{"formula": "beta-Si3N4", "xc": "PBE+D3", "remark": "doubtful: it includes the strain energy of another functional's geometry", "energy difference ΔE with respect to the Fd-3m phase [meV atom⁻¹]": -85.63}